First-principles data

Mo2O3 in #127 | r2SCAN | volume: 13.4 Å3/atom
TlGaSe2 in #119 | r2SCAN+rVV10 | shear modulus: 20 GPa | E-modulus: 53 GPa
MnAs in Fm-3m | r2SCAN | E_f: -0.40 eV per atom [measured: MnAs (kaneite, P63/mmc): formation enthalpy -57.3 kJ/mol (single crystal, 298.15 K)]
Ca3CTe in #127 | r2SCAN | ρ_calc: 3.43 g/cm³ | energy above the lowest-energy combination of other phases: 163 meV/atom | cohesive energy (E_coh): 3.93 eV per atom | total density of states (TDOS) at EF: 0.10 per eV per atom